DFT results

At the r²SCAN level, TiMnCoSi in F-43m shows an effective longitudinal optical phonon frequency of 53 meV.
At the r²SCAN level, paracostibite CoSSb shows an effective longitudinal optical phonon frequency of 31 meV.
According to r2SCAN+rVV10 and r2SCAN, ordered Bi2Te1.5Se1.5 in Cm has an effective longitudinal optical phonon frequency of 17 meV.
At the r²SCAN level, MgZnO2 in P3m1 shows an effective longitudinal optical phonon frequency of 72 meV.